First-principles data

Na2LiTeF in P4/mmm was studied in PBEsol (remark: doubtful: the cell and its end members may not have kept one structure), where its energy of mixing from Na3TeF and Li3TeF in the Pm-3m structure equals 40.22 meV/atom. Within HSE06, NaLi₂TeF in P4/mmm, no. 123 is found to have an energy of mixing from Na3TeF and Li3TeF in the Pm-3m structure of 48.87 meV/atom.